Simulation summary

Compound	Symmetry	System	Method	Remark	Result	observed
Li2O	P42/mnm, #136	(001) face, 10.7 Å thick layer	sX-LDA	-	E_vac − E_VBM 6.0 eV	-
TiNbZn2	P4/mmm	neutral Zn vacancy, 32-atom cell	DFT (PBEsol)	-	density of states within about 0.4 eV of the Fermi energy 0.786 states/eV per atom	-
TaNbMoP3	Amm2, #38	(010) face, 9.8 Å thick layer	DFT (PBEsol)	doubtful: the cells may differ in a second way, such as a distortion that only some of them made, so their differences needn't come from the stated change	density of states within about 0.2 eV of the Fermi energy 0.569 states/eV per atom	-
Sr3Rh2Zn	R-3c	La substituting for Sr, 1 in 12	hybrid DFT (HSE06)	-	substitution energy -0.9 eV	-
V2WMo2	R-3m	(0001) surface, 17.7 Å film	r2SCAN+SOC	-	density of states within about 0.2 eV of the Fermi energy 0.714 states/eV per atom	-
CaVAs2O8	C2/m, #12	(100) face, 8.0 Å thick layer	hybrid DFT (HSE06)	-	magnetic moment per atom 0.1 μB/atom	-
TiMo2GaC2	P63/mmc, #194	-	r2SCAN+SOC	-	density of states within about 0.4 eV of the Fermi energy 0.421 states/eV per atom	-
CaSc2Zn9	C2/m, #12	(100) face, 8.5 Å thick layer	HISS	-	WF 3.9 eV	-
NbAu2Zn3	P4/mmm, #123	-	DFT (r2SCAN)	-	a-axis length 2.874 Å; c-axis lattice parameter 11.42 Å	-
Ti4SiN2	Cmcm, #63	neutral Ti_Si center, 42-atom host supercell, chemical potentials taken from the elemental phases	DFT (PBEsol)	-	E_form 3.1 eV	-
ilmenite-type MgTiO3	-	Te_Mg center, 1 in every 8 substituted	r2SCAN+rVV10	-	total magnetization of the cell 2 μ_B; largest atomic spin magnetic moment 0.329 μ_B	-
HfRuGa	P-62m, #189	(10-10) face, 12.1 Å thick layer	DFT (r2SCAN)	-	γ_surf 2.5 J/m2	-
Ga4As3Bi	C2	Te substituting for As (site 1 of 2), 1 in 18	hybrid DFT (HSE06)	doubtful	substitution energy 0.7 eV	-
CuGa2Te4	I-42m, #121	(101) face, 10.3 Å thick layer	hybrid DFT (HSE06)	-	WF 5.5 eV	-
PdNi2Al3	P4/mmm, #123	(110) face, 4.1 Å thick layer	DFT (PBEsol)	-	density of states within about 0.2 eV of the Fermi energy 0.599 states/eV per atom	-
CoPtNi2	I-4m2, #119	(100) face, 9.0 Å thick layer	MACE-MPA-0 (machine-learned potential)	-	γ_surf 2.3 J/m2	-
RuNi	P3m1, #156	(11-20) face, 5.3 Å thick layer	HISS	-	density of states within about 0.2 eV of the Fermi energy 0.297 states/eV per atom; spin polarisation near the Fermi level -0.21 %; largest atomic spin magnetic moment 2.200 μ_B	-
Ag5Pd3	C2/m, #12	-	PET-MAD-S 1.6 (machine-learned potential)	-	bulk modulus B0 112 GPa	-
Cs2TlSb	Imm2, #44	(100) face, 13.8 Å thick layer	DFT (r2SCAN)	-	γ_surf 0.3 J/m2	-
TiW3	R-3m, #166	Re_W center, 1 in every 24 substituted	r2SCAN+SOC	-	substitution energy -0.6 eV	-
Nb3WMo6	P21/m, #11	(010) face, 4.5 Å thick layer	DFT (PBEsol)	-	density of states within about 0.2 eV of the Fermi energy 1.296 states/eV per atom	-
Ir4Zn3Si	I4/mmm, #139	neutral Ir_Zn center (14-fold site), 32-atom host supercell, chemical potentials taken from the elemental phases	DFT (r2SCAN)	doubtful	E_form 1.8 eV	-
α-Fe2O3	-	(11-20) face, 4.7 Å thick layer	hybrid DFT (HSE06)	-	computed VBM–CBM gap 0.7 eV	bulk Fe2O3 (R-3c): band gap 2.3 eV
AlNbO4	C2/c, #15	(010) face, 5.0 Å thick layer	DFT (r2SCAN)	-	EA 3.4 eV	-